DFT results

lone Ru adatom at a B step of Ru(0001) whose edge carries Ni in every third site, the step having a triangular microfacet
functional: PBEsol
remark: functionals disagree on its spin; the added element's arrangement is assumed
distance to the nearest Ru atom at the step's foot: 2.46 Å
q_Bader at the step foot: -0.07 e
magnitude of the Hirshfeld-partitioned spin moment at the step foot: 0.00 Bohr magnetons

a single Ge adatom on bare RuAl(110)
functional: rev-vdW-DF2
dTS(ad–Ru), shortest, lowest-barrier hop: 2.26 Å
transition-state height above the clean surface's topmost atom, for the lowest-barrier hop: 2.27 Å
net atomic charge from Bader analysis at the saddle of the easiest hop: 0.30 e
magnitude of the Hirshfeld atomic spin population N↑ − N↓ of the adatom at the easiest hop's saddle point: 0.00 Bohr magnetons